| Crystal | Space group | System | Method | Remark | Result |
|---|---|---|---|---|---|
| ordered Hf0.5Zr0.5N | P-3m1, No. 164 | neutral nitrogen-site vacancy (next to 6 Zr), 36-atom cell | GGA-PBEsol | - | DOS near E_F (about ±0.4 eV) 0.323 states/eV per atom |
| Sn2SiGe3 | P3m1, No. 156 | - | LDA | - | DOS near E_F (about ±0.4 eV) 0.063 states/eV per atom |
| ordered TiSi0.75Ge0.25 | Fmmm, No. 69 | silicon-site arsenic (next to 2 Ge, 2 Si and 8 Ti), 8.33% As | AM05 | - | DOS near E_F (about ±0.4 eV) 0.656 states/eV per atom |
| TaW3Si8 | P4/mmm, No. 123 | tungsten-site molybdenum (site 2 of 2), 1 in 6 | optB88-vdW | - | DOS near E_F (about ±0.4 eV) 0.225 states/eV per atom |
| Ti4C3 | C2/m, No. 12 | under +3% of biaxial strain in the (10-10) plane | LDA | - | DOS near E_F (about ±0.4 eV) 0.620 states/eV per atom |
| MoSeTe | Pm, No. 6 | selenium-site chlorine (site 1 of 4), 1 in 8 | r2SCAN+D3(BJ) | - | DOS near E_F (about ±0.4 eV) 0.288 states/eV per atom |
| W2AlGaB2 | C2 | Pb substituting for Al, 1 in 5 | r2SCAN+SOC | - | DOS near E_F (about ±0.4 eV) 0.214 states/eV per atom |
| PbGe3 | P-4m2, No. 115 | lead-site arsenic, 1 in 8 | GGA-PBEsol | - | DOS near E_F (about ±0.4 eV) 0.169 states/eV per atom |
| TaMoS3Se | P3m1, No. 156 | - | r²SCAN | - | DOS near E_F (about ±0.4 eV) 0.324 states/eV per atom |
| VSn2 | Fddd, No. 70 | - | LDA | - | DOS near E_F (about ±0.4 eV) 0.667 states/eV per atom |
| SnGe | R-3m | In substituting for Sn, 1 in 14 | GGA-PBE | - | DOS near E_F (about ±0.4 eV) 0.133 states/eV per atom |
| ordered Hf0.75Zr0.125Ti0.125N | Cm, No. 8 | - | vdW-DF-cx | - | DOS near E_F (about ±0.4 eV) 0.278 states/eV per atom |
| Nb2CN | Imm2, No. 44 | neutral nitrogen-site vacancy, 32-atom cell | GGA-PBE | - | DOS near E_F (about ±0.4 eV) 0.490 states/eV per atom |
| B20 nickel monosilicide | - | neutral nitrogen interstitial, 32-atom cell | r²SCAN | - | DOS near E_F (about ±0.4 eV) 0.308 states/eV per atom |
| TaNbC | P3m1, No. 156 | carbon-site phosphorus, 1 in 9 | AM05 | - | DOS near E_F (about ±0.4 eV) 0.406 states/eV per atom |
| ordered Mo0.5W0.5N | P-6m2, No. 187 | - | GGA-PBEsol | - | DOS near E_F (about ±0.4 eV) 0.523 states/eV per atom |
| LaPt5 | P6/mmm, No. 191 | platinum-site copper (6-fold site), 10% Cu | LDA | - | DOS near E_F (about ±0.4 eV) 0.676 states/eV per atom |
| A15 V3Ge | - | - | GGA-PBE | doubtful | DOS near E_F (about ±0.4 eV) 1.145 states/eV per atom |
| gold (Au) | - | neutral gold self-interstitial, 27-atom cell | PBE+D3(BJ) | - | DOS near E_F (about ±0.4 eV) 0.296 states/eV per atom |
| ZnSiSb2 | R3m, No. 160 | silicon-site aluminum, 1 in 13 | r²SCAN | - | DOS near E_F (about ±0.4 eV) 0.182 states/eV per atom |
| CaIn2 | P63/mmc | Ga substituting for In, under -2.4% of biaxial strain in the (0001) plane, 25% Ga | WC | - | DOS near E_F (about ±0.4 eV) 0.179 states/eV per atom |
| Ni2TlS2 | I4/mmm, No. 139 | neutral boron interstitial, 25-atom cell | r²SCAN | - | DOS near E_F (about ±0.4 eV) 0.703 states/eV per atom |
| CsRbAgBiBr6 | P4mm | - | r²SCAN | doubtful | DOS near E_F (about ±0.4 eV) 0.095 states/eV per atom |
| TiNb2Co4Al5 | Pm | - | GGA-PBEsol | - | DOS near E_F (about ±0.4 eV) 0.778 states/eV per atom; energy of mixing ΔE_mix (reference states: Ti3Co4Al5 and Nb3Co4Al5, both in space group Pm) -6.264 meV/atom |